DFT results

formula, symmetry, case, theory, remark, result
an intermediate of the gas-phase ligand exchange Sn(C2H5)Cl + Zn(C2H5)2 → Sn(C2H5)2 + Zn(C2H5)Cl, -, "singlet, with both the old and the new bonds, off the path", PBE0-D3(BJ)//ωB97X-D3(BJ), not checked against measurements, ΔH_298 with respect to the isolated reactants -62.7 kJ/mol
Si–C cleavage reaction of Si(OH)3-CH2Si(OH)3 (a cluster modeling SiC or SiCO) with HF in water, -, "with 3 extra explicit water molecules and 1 M etchant, via an associative route", ωB97M-V/SMD//B3LYP-D4, this method missed its lab check, "electronic complexation energy (reactant complex minus separated reactants) -49.9 kJ/mol; relative electronic energy of TS1 (Si–F formation and H transfer, separated reactants set to zero) -2.1 kJ/mol; E_el(adduct intermediate) − E_el(separated reactants) -18.1 kJ/mol; electronic energy at the second saddle point (breaking Si···C bond, 3 transfers of H) with the separated reactants taken as zero 80.8 kJ/mol; electronic energy of the product complex relative to the isolated reactants -158.0 kJ/mol"
monoclinic HfO2, P21/c, "Nb on Hf's site next to interstitial H, charge 0", DFT-r2SCAN, -, "O Bader charge (mean of 2 atoms, 3.0 Å from defect centre) -1.29 e; Bader charge on a single Hf atom at 3.2 Å from the defect centre 2.65 e; Bader charge on a single Hf atom at 3.4 Å from the defect centre 2.65 e; Bader charge on a single O atom at 3.5 Å from the defect centre -1.35 e; Bader charge on a single Hf atom at 3.6 Å from the defect centre 2.65 e; Hf Bader charge (mean of 2 atoms, 3.7 Å from defect centre) 2.65 e"
interstitial hydrogen in amorphous indium gallium zinc oxide (In:Ga:Zn = 3:1:2), -, "168-atom cell, configuration 5, Fermi energy at the conduction band edge, ½H2 reference", HSE06 (relaxed in HSE06), "a learned potential made the glass; the activation energy is too high, to judge by measurements", "E_form,min + E_mig (long-range), charge +1 0.11 eV"
bare wurtzite ZnO(10-10), -, "intact adsorbed HfCl4, coverage 0.75 per nm²", r²SCAN on r²SCAN+rVV10 geometries, -, vacuum-level shift upon adsorption (vs. the adsorbate-free surface) 0.36 eV
polar Pca2₁ Hf0.5Zr0.5O2 containing Y on 12.5% of cation sites together with compensating O-site vacancies on 3.12% of O sites, -, "biaxially strained (-2%) (001) film, single Hf14Zr14Y4O62 SQS, coherent polarization reversal, O-crossing path through Pbcm (cation planes traversed)", DFT-r2SCAN, the same calculation in r2SCAN+rVV10 missed its lab check; real films switch at far lower fields, "intrinsic coercive field from max. dE/dP along the path, forward switching 23.5 MV/cm; homogeneous-switching coercive field from the path's steepest slope, backward 30.5 MV/cm"
the reaction Ni(tmeda)Cl2* + Zn* → Ni(tmeda)Cl* + ZnCl* on Ni(111), -, tmeda: tetramethylethylenediamine, rev-vdW-DF2, this method puts whole depositions too far uphill, energy of reaction with all species adsorbed separately -0.89 eV
2H-molybdenum diselenide, -, Co substituting for Mo (Co_Mo), r²SCAN+rVV10 with HSE06 band edges, this method missed its lab check on levels, "E_ZPL (hole capture, initial charge -2) 1.07 eV; structural relaxation energy after a defect of charge -2 captures a hole 0.10 eV; avg. phonon energy (h⁺ capture at q = -2) 25 meV; lower bound on the Huang–Rhys factor S for hole capture in charge state -2 3.9; classical barrier for nonradiative hole capture in charge state -2 2.51 eV; emission FWHM at 300 K for hole capture in charge state -2 0.17 eV"
bilayer of a-Al2O3 on top of a-In3GaZn2O8, -, Al atom (bonded to 5 O at 1.85 to 1.93 Å; 2.3 Å from the defect's centre; 0.7 Å into the amorphous Al2O3 from the interface) at an O vacancy (charge 0; 0.4 Å into the amorphous Al2O3 from the interface) in a stack, HSE06 ΔSCF, atoms' shifts narrowly missed their lab check; one small model of the interface; the frozen core made Al's shifts 12% off in test molecules, Al 2p core-level shift (CLS) referenced to the same atom in the defect-free cell 0.08 eV
β-Ga2O3, C2/m, "Rh on Ga's site, charge +1, spin 1/2, on the Ga site with 6 O at a mean 2.00 Å, about Cs symmetry, nucleus: O with 2 Ga at 1.86 to 1.98 Å and 1 Rh at 1.97 Å, 1.97 Å from the atom with the most spin, mean of 2 alike", DFT-HSE06, -, a_iso(¹⁷O) -5.99 MHz; ¹⁷O dipolar hyperfine coupling T (A∥ = a_iso + 2T) -8.26 MHz; ¹⁷O quadrupole coupling constant 6.04 MHz; asymmetry parameter of the electric-field-gradient (EFG) tensor 0.77; spin-up minus spin-down electron count in the atom's Voronoi cell 0.038 electrons; spin-up minus spin-down s occupation in the atom's PAW sphere 0.001 electrons
ordered Mg0.125Zn0.875Se, "F-43m, no. 216", "Au substituting for Mg (Au_Mg), atomically ordered alloy", DFT-HSE06, -, PL band width W(300 K) for electron capture by the 0 state 0.26 eV
zinc blende AlN with Sr on 4.17% of the cation sites and Ti on 4.17% of the cation sites, -, "stress-free, one quasi-random Al44Sr2Ti2N48 cell", DFT (LDA), not checked against measurements, relative energy (wurtzite phase = 0) 67.1 meV per formula unit
fcc Cu Σ7(321)[-111] symmetric tilt GB with Mn solute, -, "taking the place of copper atoms, 1.05 solute atoms per square nanometre", LDA + Landauer transport, the same calculation in r2SCAN missed its lab check on pure metals' clean boundaries; the functionals differ widely on the added resistance; what a magnetic solute adds depends strongly on the functional; may not be converged, specific resistance of the spin-up channel 0.310 fΩ m²; spin-down channel area-specific resistance 0.413 fΩ m²
amorphous In2O3, -, "O atom (bonded to 4 In; 3.37 Å from the defect) at interstitial H (charge -1; as a hydroxyl; nearest metals In at 2.6 Å, In at 2.7 Å, In at 2.8 Å, In at 3.5 Å and In at 3.6 Å)", LAK on r²SCAN geometries, "such values missed their lab check; a learned potential made the glass; the structure isn't a minimum in HSE06; it may ionize in a larger cell; metals trap two of the electrons, and in HSE06 such forms are almost never as stable as charge +1; includes a lasting rearrangement of the glass", ¹⁷O NMR quadrupolar coupling parameter C_Q 3.04 MHz
surface-hydroxylated m-ZrO2(-111) (4.5 OH_br/nm²), -, "C atom (in C12H29N3Ta; bonded to N and 3 C) of the adsorbed product of the step O-H* + Ta(NtBu)(NEt2)3 → O-Ta(NtBu)(NEt2)2* + HNEt2, coverage 0.75 × 10¹⁴ cm⁻²", HSE06 ΔSCF on r²SCAN+rVV10 geometries, "its lab check passed, but had no case like this; the product may have lower forms", "C 1s BE (vs. E_vac of the adsorbate-free surface, one-point calibration to experiment) 290.37 eV"
gas-phase addition Mo((CH3)3CN)2(N(CH3)2)2 + BH3 → MoH(BH2NC(CH3)3)((CH3)3CN)(N(CH3)2)2, -, -, ωB97M-V//ωB97X-D3(BJ), -, Eckart tunneling correction factor for the highest transition state at 100 °C 1; Eckart tunneling correction factor for the highest transition state at 200 °C 1; Eckart tunneling correction factor for the highest transition state at 300 °C 1; Eckart tunneling correction factor for the highest transition state at 400 °C 1
Cl-Ge(100)(2×1) with one Ge-Cl bond on each dimer atom, -, "one impact of a neutral 25 eV Ar atom, perpendicular incidence, path 0.90 Å from Cl lying 2.0 Å above the top and 0.65 Å from Ge lying at the top itself, slab temperature 0 K, depths referenced to the highest host atom, positive downward", r²SCAN molecular dynamics, "one trajectory, not a mean", projectile depth d(t = 1.2 fs) -5.60 Å; projectile depth d(t = 7.1 fs) -4.95 Å; projectile depth d(t = 13 fs) -4.30 Å; projectile depth d(t = 19.3 fs) -3.66 Å; projectile depth d(t = 25.1 fs) -3.16 Å; projectile depth d(t = 26.9 fs) -3.04 Å
gas-phase abstraction Rh(MeCp)(chd) + NH2 → Rh(cyclo[CH2CHCHCHCHCH])(MeCp) + NH3, -, "chd: 1,3-cyclohexadiene", ωB97X-D3(BJ), -, ΔS of reaction at 1 bar and 298 K 12.4 J/(mol K); ZPE correction to ΔH_rxn 4.4 kJ/mol
amorphous In-Zn oxide (In:Zn = 1:1), -, "O atom (bonded to 3 In; 3.56 Å from the defect) at an O vacancy (charge 0; the missing O was bonded to 3 In and 1 Zn; nearest metals Zn at 1.6 Å, In at 2.0 Å, In at 2.0 Å, In at 2.9 Å and In at 3.1 Å)", LAK on r²SCAN geometries, such values missed their lab check; a learned potential made the glass, ¹⁷O NMR quadrupolar coupling parameter C_Q 5.23 MHz
dissociation step *CCHCHCC → *CCHCHC + *C on the (100) facet of Rh, -, -, harmonic transition-state theory on optB88-vdW//rev-vdW-DF2, the same calculation in rev-vdW-DF2 missed its lab check on barriers, "log₁₀ of the forward rate constant k_f (s⁻¹) at 200 °C 2.1; log₁₀ of the forward rate constant k_f (s⁻¹) at 300 °C 3.8; log₁₀ of the forward rate constant k_f (s⁻¹) at 400 °C 5.1; log10 of the reverse rate coefficient in s⁻¹ per surface site at 300 °C, for unit coverages of the reacting species -3.6"
ruthenium monosilicide, "Pm-3m, no. 221", "vacancy-assisted Rh migration, replacing ruthenium, with a ruthenium-site vacancy as its partner", RPBE on r²SCAN geometries, the same calculation in r2SCAN missed its lab check; an upper bound; sensitive to the numerical settings, activation energy of diffusion at a fixed vacancy concentration 3.49 eV
interstitial O near the interface of orthorhombic HfO2(100) on amorphous SiO2, -, "0.5 Å into the amorphous SiO2 from interface 1, bonded to 1 Hf + 1 O at charge +1, bonded to 1 Hf + 1 Si at charge -2", DFT-HSE06, one site in one model, "total spin magnetisation in charge state 0 0.00 μ_B; distance from the O atom to its nearest bonded neighbour, O, charge state 0 1.456 Å; IAO partial charge on O (charge state 0) -0.41 e"
the reaction CH3Cl* → CH3* + Cl* on Al/Cu-terminated η2-CuAl(001) (axes b < c < a), -, -, rev-vdW-DF2, -, "transition-state C–Cl bond length for the bond being broken 2.34 Å; ν_imag of the transition state (magnitude, slab frozen) 301 cm-1; q_Bader(ads) at the TS -0.62 e; ZPE correction to the forward barrier -0.10 eV"
surface reaction Hf(N(CH3)2)4(NH3)* → Hf(N(CH3)2)4* + NH3* on HfN(100) with mixed Hf/N termination, -, -, harmonic transition-state theory on RPBE//rev-vdW-DF2, -, "log₁₀ of the forward rate constant k_f (s⁻¹) at 200 °C 12.4; log₁₀ of the forward rate constant k_f (s⁻¹) at 300 °C 12.8; log₁₀ of the forward rate constant k_f (s⁻¹) at 400 °C 13.0; log10 of the reverse rate coefficient in s⁻¹ per surface site at 300 °C, for unit coverages of the reacting species 1.9"
α-cristobalite SiO2(101) slab bearing 4.9 single silanols (≡Si-OH) per square nanometer of surface, -, "band of the skeletal bend at CH bonded to two C and Ru (2 modes per cell) at the reacting site before the step O-Ru(C5H5)(CO)2* + H2O → O-Ru(OH)(CO)2* + CpH (earlier: RuCpEt(CO)2 binds at O-H and loses Et as C2H6), 1.6 nm² per periodic cell", rev-vdW-DF2, such values missed their lab check in r2SCAN+rVV10, intensity-weighted average harmonic wavenumber 592 cm-1
amorphous GaF3, -, "reaction Ga(C2H5)2* + F* + Zn(C2H5)2(g) → Ga(C2H5)3* + ZnF(C2H5)(g) at a top Ga atom (originally bonded to 5 F), 1.39 nm² slab cell", HSE06-D3(BJ)//r²SCAN+rVV10, not checked against measurements; a state may be metastable; one site of one small amorphous model, reaction energy of the ligand's uptake 0.27 eV
amorphous In-Ga-Zn oxide (In:Ga:Zn = 1:4:1), -, "O atom (bonded to 3 Ga and 1 Zn; to 1 In and 2 Ga without the defect; 2.60 Å from the defect) at interstitial H (charge -1; as H on metal; nearest metals In at 1.8 Å, Ga at 2.2 Å, Ga at 2.5 Å, Ga at 2.7 Å and In at 2.8 Å)", HSE06 on r²SCAN geometries, such values missed their lab check; a learned potential made the glass; usually not the lowest form at this charge; includes a lasting rearrangement of the glass, ¹⁷O NMR quadrupolar coupling parameter C_Q -3.25 MHz
"In-Ga-Zn oxide (amorphous, 4:1:1 metal atomic ratio)", -, "H atom (neighbours In at 1.78 Å (which has 5 O), In at 2.10 Å (4 O); nearest O at 2.66 and 2.69 Å; H at 2.16 Å) at an O vacancy holding two H (charge 0; as two H on metals; the missing O was bonded to 3 In; nearest metals In at 2.1 Å, In at 2.2 Å, In at 2.2 Å, In at 3.0 Å and In at 3.4 Å)", LAK on r²SCAN geometries, "such values missed their lab check, which had only other elements; a learned potential made the glass", ²H C_Q 0.075 MHz; EFG tensor asymmetry 0.08
a-In-Zn-O (cation ratio In:Zn = 1:2), -, "O atom (bonded to 1 In and 3 Zn; 2.60 Å from the defect) at interstitial H (charge -1; as a hydroxyl; nearest metals Zn at 2.5 Å, Zn at 2.7 Å, In at 2.8 Å, Zn at 2.8 Å and In at 3.1 Å)", DFT-r2SCAN, "not checked against measurements; a learned potential made the glass; it may ionize in a larger cell; metals trap two of the electrons, and in HSE06 such forms are almost never as stable as charge +1; includes a lasting rearrangement of the glass; without the cell's charged background, about 0.2 eV higher per unit of positive charge; with the core hole its sign may differ", "ΔE_B(O 1s, initial state) with respect to the pristine-film O average 0.02 eV; initial-state chemical shift of the O 1s XPS binding energy from the same atom's defect-free value -0.25 eV"
the gas-phase protolysis Ga(CH3)(NH2)2 + NH3 → Ga(NH2)3 + CH4, -, -, ωB97X-D3(BJ), -, "Ga–C bond distance (reacting bond, first reactant) 1.96 Å; Ga–C Mayer bond order in the first reactant (reacting bond) 1.09; first reactant's Hirshfeld charge on gallium 0.53 e; internuclear distance of the reacting H–N bond in the second reactant 1.01 Å; Mayer bond order (MBO) of the reactive H–N bond in the second reactant 1.00"
"(2×1) O overlayer of 0.5 ML coverage on Mo(110), O in threefold hollows", -, "one impact of a neutral 50 eV Ar atom, incident at 75° from the normal, on a line that passes 1.74 Å from O 1.1 Å above the top and 1.92 Å from O 1.1 Å above the top, slab at 0 K, at the moment of the greatest force on the projectile", DFT-r2SCAN, "not checked against measurements; one trajectory, not a mean", system potential energy measured from that of the unperturbed target and the free projectile 7.35 eV
"β-phase Si3N4(0001), clean and reconstructed", -, "one impact of a neutral 25 eV Br atom, 0 K slab, normal-incidence trajectory whose line lies 1.78 Å from N 0.8 Å under the top and 0.46 Å from Si 1.9 Å under the top, taken at the projectile's force maximum", PBEsol on r²SCAN geometries, "not checked against measurements; one trajectory, not a mean", system potential energy measured from that of the unperturbed target and the free projectile 9.50 eV